Task: estimate the r2SCAN meta-GGA result for BaMg₃Rh (space group No. 221).
Answer: nearest neighbours (Mg–Rh) 2.56 Å and nearest neighbours (Ba–Mg) 3.63 Å

Task: estimate the r2SCAN+rVV10 result for BaAuSb (space group I41md).
Answer: formation energy -1.01 eV per atom

Q: What does r2SCAN+rVV10 give for Ba₂(C₂HO₄)₂(C₂O₄)·2H₂O (space group No. 14)?
A: The bulk modulus is 32 GPa.

Q: What does r2SCAN+rVV10 give for Y₆SnSe₄ (space group No. 63)?
A: The volume is 25.4 Å³ per atom.